DFT results

[LAK on r2SCAN geometries] amorphous InGaZnO4 (cooled at 3 K/ps), O atom (bonded to 1 In, 1 Ga and 2 Zn at 1.90 to 2.15 Å), defect-free, quenched sample 8 (remark: such values missed their lab check; a learned potential made the glass): electric quadrupole coupling constant C_Q of the O-17 nucleus = 2.88 MHz